{"compound": "L12 PtCu3", "system": "biaxial ε∥ = +2.4%, (001) plane", "method": "PBEsol+SOC", "lowest optical phonon at the zone centre (negative if imaginary) [cm⁻¹]": 130.2}
{"compound": "CrV2ScN", "space_group": "P4/mmm", "method": "r²SCAN", "remark": "doubtful: the cells may be in different spin or electronic states, so their differences needn't come from the stated change", "density of states within about 0.4 eV of the Fermi level [states/eV per atom]": 1.002, "highest zone-centre vibration of the computed cell [cm⁻¹]": 651.4}
{"compound": "Ba2MgCrO6", "space_group": "Fm-3m", "method": "PET-MAD-S 1.6 (machine-learned potential)", "bulk modulus [GPa]": 137}
{"compound": "tetragonal double perovskite Sr2CdWO6", "system": "at 6 gigapascals", "method": "TASK", "calculated band gap [eV]": 4.01}
{"compound": "AgSrCO3F", "space_group": "P-6m2", "method": "r²SCAN", "density [g/cm³]": 4.311, "mean distance to the nearest neighbour [Å]": 1.800, "lattice constant a [Å]": 5.168, "lattice constant c [Å]": 4.571, "mean distance from the Ag site to its 9 nearest neighbours [Å]": 2.888}
{"compound": "orthorhombic indium vanadate", "system": "+1.5% shear, axes [010] and [001]", "method": "PET-OMat-S (machine-learned potential)", "energy relative to the unstrained cell [meV/atom]": 0.457, "shear stress [GPa]": 0.661}
{"compound": "Lu2S3", "space_group": "Pnma", "method": "rVV10", "density [g/cm³]": 7.125, "mean distance to the nearest neighbour [Å]": 2.734, "lattice constant a [Å]": 10.49, "lattice constant b [Å]": 3.797, "lattice constant c [Å]": 10.44, "mean distance from the Lu site to its first shell of neighbours [Å]": 2.759, "experiment": "Lu2S3 (rhombohedral, R-3c): density = 6.26 g/cm³ (298 K)"}
{"compound": "Sc2TiAlO", "space_group": "P4/mmm", "method": "HSE", "remark": "without LO-TO splitting", "top optical phonon [cm⁻¹]": 570}